Simulation summary

At the PET-OMAD-S (machine-learned potential) level, RhPt3Ca2 (R-3m) shows a c44 of 60.39 GPa, a Poisson's ratio νH in the Hill approximation of 0.290, a longitudinal sound speed in the polycrystalline material of 4.434 km s⁻¹, a transverse elastic wave velocity in the polycrystal of 2.411 km s⁻¹ and a Debye temperature ΘD from the average sound velocity of 305.7 K.

At the hybrid DFT (HSE06) level, AlAg2Cu2 (I4/mmm) shows a formation enthalpy of -0.1 eV per atom.

At the DFT (PBEsol) level, ordered GaP0.4As0.4Sb0.2 (I-4m2) shows a V/N of 23 A^3/atom.

According to DFT (r2SCAN), Ba2CaS3 (P-3m1) has a bulk modulus of 49 GPa.

At the BEEF-vdW level, CdSiTeO6 (P312) shows a c33 of 142.3 GPa, a c44 of 36.25 GPa, a Poisson's ratio νH in the Hill approximation of 0.295, a longitudinal sound speed in the polycrystalline material of 5.983 km s⁻¹, a transverse elastic wave velocity in the polycrystal of 3.226 km s⁻¹ and a Debye temperature ΘD from the average sound velocity of 468.7 K.

According to DFT (r2SCAN), Al4PdLaGe2 (R-3m) has a V/N of 20 A^3/atom.

At the GFN1-xTB (tight binding) level, ordered Ge0.75Si0.25 (P-4m2) (-1.5% uniaxial strain along [001]) shows a calculated band-gap energy of 0.2 eV.

At the vdW-DF2 level, ordered Hf2Zr0.5Ti0.5N2 (P2/m) shows a formation enthalpy of -1.4 eV per atom.

According to rVV10, Mn2AsPSe8 (P-1) has a net spin moment of 0.4 μB/atom.

At the MS0 level, Rb2PdF5 (P4/mmm) shows a density of states N(E) averaged over approximately EF ± 0.2 eV of 0.066 states/eV per atom.

According to DFT (r2SCAN), ordered Mg0.75Cd0.125Zn0.125Se (P4/mmm) has a V/N of 21 A^3/atom.

According to DFT (PBEsol), CaY2SbN (P4/mmm) has a lowest ω_opt(Γ) (< 0 if imaginary) of 105.7 cm^-1.